Computed values

NdIrSi in P213 was studied in DFT-r2SCAN, where its bulk modulus equals 130 GPa.
intermetallic SrMgAu<sub>4</sub>Zn<sub>2</sub> in R-3m, rhombohedral was studied in DFT-r2SCAN, where its mean Bader basin volume (Sr) equals 19.2 Å³, its mean Bader basin volume (Mg) equals 5.4 Å³, its mean Bader basin volume (Au) equals 26.5 Å³ and its mean Bader basin volume (Zn) equals 14.3 Å³.
Ba2NiRhSn4 in Amm2 was studied in DFT-r2SCAN, where its reflectance (450 nm) equals 44 %, its reflectance (550 nm) equals 41 %, its reflectance (633 nm) equals 40 % and its reflectance (650 nm) equals 40 %.
Within DFT-r2SCAN, CdHCl in P2<sub>1</sub>/c, monoclinic is found to have a volume of 20.9 Å³/atom.
Within r²SCAN+rVV10, potassium thorium plutonium selenide (K<sub>4</sub>ThPu<sub>3</sub>Se<sub>8</sub>) in R-3m, rhombohedral is found to have a plasma frequency of 0.32 eV, a rms Fermi velocity of 0.40 ×10⁵ m/s, a resistivity times mean free path of 236 ×10⁻¹⁶ Ω m², a lowest plasma frequency of 0.12 eV, a highest plasma frequency of 0.38 eV and a resistivity times mean free path along best axis of 168 ×10⁻¹⁶ Ω m².
ZrCuZn in P63/mmc was studied in DFT-r2SCAN, where its colour CIELAB (L*) equals 85, its colour CIELAB (a*) equals -1, its colour CIELAB (b*) equals 9 and its colour CIELAB (C*) equals 9.
Zn<sub>2</sub>NCl in Pna2<sub>1</sub>, orthorhombic was studied in r²SCAN with spin–orbit coupling, where its valence spin splitting equals 0.00 meV and its conduction spin splitting equals 0.00 meV.
Within r²SCAN+rVV10, Rb5O2F in Cmcm is found to have an electron mass (along a) of 0.46 m_e, an electron mass (along c) of 0.47 m_e and an electron mass (along b) of 0.55 m_e.
intermetallic CaPt<sub>3</sub>Al<sub>5</sub> in Cmcm, orthorhombic was studied in DFT-r2SCAN, where its mean Bader charge (Ca) equals 1.51 e, its mean Bader charge (Pt) equals -3.66 e and its mean Bader charge (Al) equals 1.89 e.
intermetallic PtAg<sub>5</sub>Au<sub>4</sub> in P4/mmm, tetragonal was studied in DFT-r2SCAN, where its formation energy equals -0.06 eV/atom.
ScZr2Sb in Cmcm was studied in DFT-r2SCAN, where its electrons per atom (filled shells, Sb 5p) equals 4.0 and its band centre from the Fermi level (filled shells, Sb 5p) equals -3.38 eV.
V12Rh3Pt in Pmmm was studied in DFT-r2SCAN, where its reflectance (450 nm) equals 62 %, its reflectance (550 nm) equals 67 %, its reflectance (633 nm) equals 71 % and its reflectance (650 nm) equals 70 %.
nickel technetium chloride (NiTcCl<sub>6</sub>) in P-31m, trigonal was studied in DFT-HSE06, where its theoretical band gap equals 3.08 eV.
Nb2VRu in P4/mmm was studied in DFT-r2SCAN, where its interband ε2 (0.5 eV) equals 89, its interband ε2 (0.75 eV) equals 61, its interband ε2 (1 eV) equals 46, its interband ε2 (1.25 eV) equals 42, its interband ε2 (1.5 eV) equals 45 and its interband ε2 (2 eV) equals 36.
neodymium bismuth nitride (Nd<sub>2</sub>BiN) in P4/nmm, tetragonal was studied in r²SCAN+rVV10, where its electrons per atom (filled shells, N 2p) equals 4.0 and its band centre from the Fermi level (filled shells, N 2p) equals -2.77 eV.
bismuth zinc tantalum oxide (Bi<sub>3</sub>Zn<sub>2</sub>Ta<sub>3</sub>O<sub>14</sub>) in R-3m, rhombohedral was studied in DFT-r2SCAN, where its quadrupole coupling size (Ta) equals 1273 MHz and its highest NQR line (Ta) equals 256 MHz.
Within DFT-HSE06, Bi<sub>4</sub>(BO<sub>3</sub>)<sub>4</sub>(O<sub>2</sub>) in P-1, triclinic is found to have a theoretical least direct gap of 2.90 eV and a theoretical band gap with spin-orbit coupling of 2.87 eV.
Within DFT-r2SCAN, SrBi(CO<sub>3</sub>)<sub>2</sub> in C2/c, monoclinic is found to have an electrons per atom (filled shells, Bi 6s) of 1.9, a band centre from the Fermi level (filled shells, Bi 6s) of -10.85 eV, an electrons per atom (filled shells, Bi 6p) of 1.8, a band centre from the Fermi level (filled shells, Bi 6p) of -3.88 eV, an electrons per atom (filled shells, C 2p) of 1.4 and a band centre from the Fermi level (filled shells, C 2p) of -8.25 eV.
Within r²SCAN+U, Sr2CrMoO6 in P21/c is found to have an electron density of states mass of 1.3 m_e, an effective density of conduction states at 300 K of 3.8e+19 per cm³, a distance to the next conduction band of its spin of 0.00 eV, a distance to the conduction bottom of the other spin of 1.18 eV, a hole mass of 3.3 m_e and a hole density of states mass of 5.7 m_e.
Within DFT-r2SCAN, intermetallic MgPt<sub>6</sub>In in P4/mmm, tetragonal is found to have a states at Fermi level with spin-orbit coupling of 0.78 per eV per atom.
Within r²SCAN+rVV10, indium vanadium telluride (InV<sub>4</sub>Te<sub>8</sub>) in F-43m, cubic is found to have a plasma frequency of 0.14 eV, a rms Fermi velocity of 1.22 ×10⁵ m/s and a spin polarisation of current of -90 %.
Ti2VFe3 in P4/mmm was studied in DFT-r2SCAN, where its resistivity times mean free path along worst axis equals 9.84 ×10⁻¹⁶ Ω m² and its spin polarisation of current equals 47 %.
Within DFT-r2SCAN, Sc<sub>3</sub>GeN in P4/mbm, tetragonal is found to have an electrons per atom (filled shells, Sc 3d) of 1.8, a band centre from the Fermi level (filled shells, Sc 3d) of -2.52 eV, an electrons per atom (filled shells, Ge 4s) of 1.4, a band centre from the Fermi level (filled shells, Ge 4s) of -9.16 eV, an electrons per atom (filled shells, Ge 4p) of 3.4 and a band centre from the Fermi level (filled shells, Ge 4p) of -2.90 eV.
Within DFT-r2SCAN, strontium rhodium gallium silicide (SrRh<sub>2</sub>GaSi) in P4/nmm, tetragonal is found to have an interband ε2 (0.5 eV) of 38, an interband ε2 (0.75 eV) of 59, an interband ε2 (1 eV) of 43, an interband ε2 (1.25 eV) of 29, an interband ε2 (1.5 eV) of 25 and an interband ε2 (2 eV) of 13.
Within DFT-r2SCAN, Cu<sub>3</sub>AsSe<sub>4</sub> in Pmn2<sub>1</sub>, orthorhombic is found to have a states at the Fermi level of 0.17 per eV per atom.
cerium platinum boride (CePt<sub>3</sub>B) in P4mm, tetragonal was studied in DFT-r2SCAN, where its electrons per atom (filled shells, B 2p) equals 2.5 and its band centre from the Fermi level (filled shells, B 2p) equals -4.77 eV.
Within DFT-r2SCAN, lanthanum actinium neptunium oxide (LaAc<sub>2</sub>NpO<sub>8</sub>) in P2/m, monoclinic is found to have a mean electron effective mass of 4.80 m_e.
C18H16CdN14O2 in P-1 was studied in r²SCAN with spin–orbit coupling, where its valence spin splitting equals 0.00 meV, its valence spin splitting coefficient α equals 0.00 eV Å, its conduction spin splitting equals 0.00 meV and its conduction spin splitting coefficient α equals 0.00 eV Å.
Within DFT-r2SCAN, CaAg2PuS4 in I-4m2 is found to have a mean Bader basin volume (Ag) of 19.6 Å³, a mean Bader basin volume (Ca) of 12.6 Å³, a mean Bader basin volume (Pu) of 19.0 Å³ and a mean Bader basin volume (S) of 25.8 Å³.
silver indium aluminum telluride (Ag<sub>2</sub>InAlTe<sub>4</sub>) in I-4, tetragonal was studied in r²SCAN+rVV10, where its shear modulus equals 15.1 GPa, its Young's modulus equals 40.8 GPa, its Poisson ratio equals 0.36, its density equals 5.66 g/cm³, its hydrostatic bulk modulus equals 47.0 GPa and its universal anisotropy index equals 0.85.
lithium magnesium tungsten oxide (Li<sub>3</sub>Mg<sub>2</sub>WO<sub>6</sub>) in C2/m, monoclinic was studied in r²SCAN+U shifted to the HSE06 gap, where its refractive index at long wavelengths equals 1.97, its electronic permittivity equals 3.88, its refractive index at 589 nm equals 1.98, its birefringence at long wavelengths equals 0.114, its birefringence at 589 nm equals 0.431 and its onset of direct absorption at 1 per μm equals 1.87 eV.
La3Cu3Bi4 in I-43d was studied in r²SCAN+rVV10, where its electrons per atom (filled shells, Bi 6s) equals 1.7, its band centre from the valence band top (filled shells, Bi 6s) equals -10.79 eV, its electrons per atom (filled shells, Bi 6p) equals 3.6 and its band centre from the valence band top (filled shells, Bi 6p) equals -2.35 eV.